compound	symmetry	system	method	result
B6Ge	R-3m	-	PBEsol	density of states N(E) averaged over approximately EF ± 0.4 eV 0.151 states/eV per atom; Voigt–Reuss–Hill shear modulus 76.40 GPa; E_Hill 198.3 GPa; single-crystal elastic constant C11 375.8 GPa; single-crystal elastic constant C12 131.1 GPa; single-crystal elastic constant C13 68.52 GPa
ZrMoGe4	Cmmm	-	HSE06	density of states N(E) averaged over approximately EF ± 0.2 eV 0.312 states/eV per atom
Ba2SrInN	P4/mmm	-	MACE-MPA-0 (machine-learned potential)	formation energy per atom -0.4 eV per atom
In5Ga2P5As2	R3m	(0001) biaxial strain, ε = +0.75%	r²SCAN	average volume per atom 25 Å^3/atom
Sc2S2Te	P-3m1	-	PBEsol	single-crystal elastic constant C13 55.08 GPa; single-crystal elastic constant C33 112.2 GPa; single-crystal elastic constant C44 42.15 GPa; Poisson's ratio (Voigt–Reuss–Hill average) 0.354; speed of sound (longitudinal, polycrystalline) 4.968 km/s; transverse sound velocity vt of the polycrystalline aggregate 2.365 km/s
Mg2RhAl3	R-3m	-	PET-MAD-S 1.6 (machine-learned potential)	single-crystal elastic constant C44 66.27 GPa; Poisson's ratio (Voigt–Reuss–Hill average) 0.209; speed of sound (longitudinal, polycrystalline) 6.659 km/s; transverse sound velocity vt of the polycrystalline aggregate 4.040 km/s; ΘD (elastic) 520.1 K
AsF4	P1	under 6 GPa	HSE06+D3(BJ)	theoretical Eg^dir 7.124 eV
CsKLiBi	R3m	-	SCAN+rVV10	theoretical electronic band gap 0.3 eV
LaNb2Ru3	P4/mmm	-	PBEsol	density of states N(E) averaged over approximately EF ± 0.4 eV 0.691 states/eV per atom; highest Γ-point phonon frequency of the simulation cell 256.0 1/cm
InGa3PSb3	R3m	-	rev-vdW-DF2	average volume per atom 29 Å^3/atom
BaSnF4 (barium tetrafluorostannate)	P4/mmm	-	SevenNet-l3i5 (machine-learned potential)	compression modulus 60 GPa
Pb2Sb2O4IBr	Pm	-	r2SCAN+rVV10	harmonic mean of the directional hole effective masses 1.167 m_0; ΔH_mix relative to PbSbO2I (P21/m) and PbSbO2Br (P21/m) 4.178 meV per atom